DFT results

According to CCSD(T)//PBE0-D3(BJ), the gas-phase reaction AlMe2(NHiPr) → AlMe2(NH2) + propene (remark: not checked against measurements) has a ΔH_rxn at 298 K of 60.8 kJ mol⁻¹. At the ωB97M-V//PBE0-D3(BJ) level, the gas-phase reaction Cu(acac)2 → Cu(acac) + acac (acac: acetylacetonate) (remark: not checked against measurements) shows a ΔrH(298 K) of 292.8 kJ mol⁻¹. At the PBE0-D3(BJ)//ωB97X-D3(BJ) level, the gas-phase reaction HfI4 + Si(OH)(CH3)(OSiH3)2 → Hf(OSi(CH3)(OSiH3)2)I3 + HI (second reactant: a molecular model of a silanol beside a methyl; surface modeled: a low-k organosilicate) (remark: not checked against measurements) shows a ΔrH(298 K) of -34.7 kJ mol⁻¹. At the RPBE//PBE0-D3(BJ) level, the gas-phase reaction AlH(CH3)Br → Al(CH3) + HBr (remark: the same calculation in ωB97M-V missed its lab check) shows a ΔrH(298 K) of 247.5 kJ mol⁻¹. According to ωB97M-V//ωB97X-D3(BJ), the gas-phase insertion SiH2Cl2 + SiH2 → SiH2ClSiH2Cl has a ΔrH(298 K) of -208.0 kJ mol⁻¹, a ΔrG(100 °C, 1 bar) of -150.6 kJ mol⁻¹, a ΔrG(200 °C, 1 bar) of -134.6 kJ mol⁻¹, a ΔrG(300 °C, 1 bar) of -118.7 kJ mol⁻¹ and a ΔrG(400 °C, 1 bar) of -102.8 kJ mol⁻¹. At the optB88-vdW//PBE0-D3(BJ) level, the gas-phase reaction Al(Me-amd)(CH3)2 → Al(CH3NC(CH2)NCH3)(CH3) + CH4 (Me-amd: N,N'-dimethylacetamidinate) (remark: not checked against measurements) shows a ΔrH(298 K) of 128.2 kJ mol⁻¹. At the ωB97M-V//ωB97X-D3(BJ) level, the formation of SiHCl2SiClF2 from SiHCl3 and SiF2 via gas-phase insertion shows a ΔrH(298 K) of -109.5 kJ mol⁻¹, a ΔrG(100 °C, 1 bar) of -49.0 kJ mol⁻¹, a ΔrG(200 °C, 1 bar) of -32.0 kJ mol⁻¹, a ΔrG(300 °C, 1 bar) of -15.0 kJ mol⁻¹ and a ΔrG(400 °C, 1 bar) of 1.9 kJ mol⁻¹. According to ωB97M(2)//PBE0-D3(BJ), the gas-phase reaction GaCl2(NHiPr) → GaCl2(NH2) + propene (remark: not checked against measurements) has a ΔH_rxn at 298 K of 71.6 kJ mol⁻¹. At the ωB97M-V//ωB97X-D3(BJ) level, the gas-phase abstraction MoO2Br2 + SiCl3 → MoO2Br + SiBrCl3 (remark: this method missed its lab check on transition metals' reaction enthalpies) shows a ΔrH(298 K) of -53.4 kJ mol⁻¹, a ΔrG(100 °C, 1 bar) of -56.4 kJ mol⁻¹, a ΔrG(200 °C, 1 bar) of -57.2 kJ mol⁻¹, a ΔrG(300 °C, 1 bar) of -58.0 kJ mol⁻¹ and a ΔrG(400 °C, 1 bar) of -58.8 kJ mol⁻¹. According to PW6B95-D3(BJ)//ωB97X-D3(BJ), the gas-phase protolysis Ir(acac)(CO)2 + HCOOH → Ir(HCOO)(CO)2 + Hacac (Hacac: acetylacetone (enol), acac: acetylacetonate) (remark: the same calculation in ωB97M-V missed its lab check on transition metals' reaction enthalpies) has a ΔrH(298 K) of 49.7 kJ mol⁻¹. According to CCSD(T)//ωB97X-D3(BJ), the formation of Sc(SiCl3)Cl2 from ScCl3 and SiCl2 via gas-phase insertion (remark: the same calculation in ωB97M-V missed its lab check on transition metals' reaction enthalpies) has a ΔrH(298 K) of -84.4 kJ mol⁻¹. At the r2SCAN-D4//ωB97X-D3(BJ) level, the formation of BBr2 and SiH3Br from BBr3 and SiH3 via gas-phase abstraction shows a ΔrH(298 K) of 24.8 kJ mol⁻¹. At the ωB97M-V//PBE0-D3(BJ) level, the gas-phase reaction IrF6 + H2 → IrHF5 + HF (remark: not checked against measurements) shows a ΔH_rxn at 298 K of -25.4 kJ mol⁻¹, a Gibbs free energy of reaction at 298 K and 1 bar of -41 kJ mol⁻¹, a Gibbs free energy of reaction at 500 K and 1 bar of -51 kJ mol⁻¹ and a Gibbs free energy of reaction at 700 K and 1 bar of -59 kJ mol⁻¹. At the ωB97M-V//ωB97X-D3(BJ) level, the gas-phase ligand exchange SiH3N(CH3)2 + AlI3 → SiH2IN(CH3)2 + AlHI2 (remark: not checked against measurements) shows a ΔrH(298 K) of 37.6 kJ mol⁻¹, a ΔrG(100 °C, 1 bar) of 36.2 kJ mol⁻¹, a ΔrG(200 °C, 1 bar) of 35.8 kJ mol⁻¹, a ΔrG(300 °C, 1 bar) of 35.2 kJ mol⁻¹ and a ΔrG(400 °C, 1 bar) of 34.7 kJ mol⁻¹. At the PBE0-D3(BJ) level, the gas-phase reaction ScF3 + NH3 → ScF2(NH2) + HF (remark: not checked against measurements) shows a ΔH_rxn at 298 K of 112.6 kJ mol⁻¹ and an entropy of reaction at 298 K and 1 bar of 2 J/(mol K). At the rev-vdW-DF2//PBE0-D3(BJ) level, the gas-phase reaction Nb(CH3O)5 → Nb(CH3O)3(HCHO) + CH3OH (remark: not checked against measurements) shows a ΔrH(298 K) of 157.1 kJ mol⁻¹. According to CCSD(T)//ωB97X-D3(BJ), the vapor-phase conversion of Ni(CO)3 into NiH(SiHCl2)(CO)3 via SiH2Cl2 oxidative addition (remark: the same calculation in ωB97M-V missed its lab check on transition metals' reaction enthalpies; the bond is only partly broken in the product) has a ΔrH(298 K) of -48.3 kJ mol⁻¹. According to PW6B95-D3(BJ)//ωB97X-D3(BJ), the gas-phase oxidative addition IrCp(CO) + H2 → IrH2Cp(CO) (remark: the same calculation in ωB97M-V missed its lab check on transition metals' reaction enthalpies; strong spin-orbit coupling is left out) has a ΔrH(298 K) of -237.2 kJ mol⁻¹. At the RPBE//PBE0-D3(BJ) level, the gas-phase reaction O2 → 2 O (remark: not checked against measurements) shows a ΔrH(298 K) of 549.2 kJ mol⁻¹. According to PBE0-D3(BJ)//ωB97X-D3(BJ), the bimolecular gas-phase addition step BCl3 + MoOCl4 → Mo(BCl2O)Cl5 (remark: not checked against measurements) has a ΔrH(298 K) of 21.8 kJ mol⁻¹. According to ωB97M(2)//PBE0-D3(BJ), the gas-phase reaction Cu(OEt) → CuH + MeCHO (remark: not checked against measurements) has a ΔH_rxn at 298 K of 55.2 kJ mol⁻¹. According to PW6B95-D3(BJ)//ωB97X-D3(BJ), the gas-phase silylation Sc(MeCp)3 + SiH4 → Sc(MeCp)2(SiH3) + MeCpH (MeCpH: 1-methylcyclopentadiene) (remark: not checked against measurements) has a ΔrH(298 K) of 105.5 kJ mol⁻¹. At the ωB97M(2)//PBE0-D3(BJ) level, the gas-phase reaction BMe2(nPr) → BHMe2 + propene (remark: not checked against measurements) shows a ΔH_rxn at 298 K of 127.4 kJ mol⁻¹. According to r2SCAN-D4//PBE0-D3(BJ), the gas-phase reaction Sc(Me-amd)3 → Sc(CH3NC(CH2)NCH3)(Me-amd) + HMe-amd (HMe-amd: N,N'-dimethylacetamidine, Me-amd: N,N'-dimethylacetamidinate) (remark: not checked against measurements) has a ΔrH(298 K) of 263.7 kJ mol⁻¹. According to ωB97M(2)//PBE0-D3(BJ), the gas-phase reaction Ru(tBu-amd)2(CO)2 + NH3 → Ru(NH2)(tBu-amd)(CO)2 + HtBu-amd (tBu-amd: N,N'-di-tert-butylacetamidinato) (remark: not checked against measurements) has a ΔH_rxn at 298 K of 138.4 kJ mol⁻¹. At the CCSD(T)//PBE0-D3(BJ) level, the gas-phase reaction SiCl(CH3)3 → C2H6 + SiClCH3 (remark: not checked against measurements) shows a ΔrH(298 K) of 246.2 kJ mol⁻¹. At the ωB97M-V//ωB97X-D3(BJ) level, the vapor-phase conversion of ZrF4 and Al(CH3)3 into Zr(CH3)F3 and Al(CH3)2F by exchange of ligands (remark: not checked against measurements) shows a ΔrH(298 K) of 16.7 kJ mol⁻¹, a ΔrG(100 °C, 1 bar) of 7.6 kJ mol⁻¹, a ΔrG(200 °C, 1 bar) of 5.1 kJ mol⁻¹, a ΔrG(300 °C, 1 bar) of 2.6 kJ mol⁻¹ and a ΔrG(400 °C, 1 bar) of 0.0 kJ mol⁻¹. At the ωB97M-V//PBE0-D3(BJ) level, the gas-phase reaction W(OtBu)6 + NH3 → W(NH2)(OtBu)5 + tBuOH (remark: not checked against measurements) shows a ΔH_rxn at 298 K of 48.5 kJ mol⁻¹, a Gibbs free energy of reaction at 298 K and 1 bar of 35 kJ mol⁻¹, a Gibbs free energy of reaction at 500 K and 1 bar of 25 kJ mol⁻¹ and a Gibbs free energy of reaction at 700 K and 1 bar of 14 kJ mol⁻¹. At the r2SCAN-D4//ωB97X-D3(BJ) level, the gas-phase reaction CH3C(O)OH + cyclo[OSiH2OSiH2OSiH2] → CH3C(O)OSiH2OSiH2OSiH2OH (second reactant: a molecular model of a siloxane ring of three Si; surface modeled: silica) (remark: not checked against measurements) shows a ΔrH(298 K) of -26.4 kJ mol⁻¹. At the PBE0-D3(BJ) level, the gas-phase reaction RuCp2 → RuCp + Cp (remark: not checked against measurements) shows a ΔrH(298 K) of 576.0 kJ mol⁻¹ and an entropy of reaction at 298 K and 1 bar of 241 J/(mol K). According to PBE0-D3(BJ), the gas-phase reaction SiH3CH3 → CH4 + SiH2 (remark: not checked against measurements) has a ΔrH(298 K) of 233.9 kJ mol⁻¹ and an entropy of reaction at 298 K and 1 bar of 138 J/(mol K). According to CCSD(T)//PBE0-D3(BJ), the gas-phase reaction Al(N(CH3)2)(C2H5)2 → Al(N(CH3)2) + CH3CH2CH2CH3 (remark: not checked against measurements) has a ΔrH(298 K) of 94.2 kJ mol⁻¹.